Simulation summary

Task: estimate the DFT-PBEsol result for Rh incorporated on the Mg sublattice (Rh_Mg) (4-fold site) in Mg₃Nb₆O₁₁ (P3̄m1) (1 in 6).
Answer: substitution energy 6.5 eV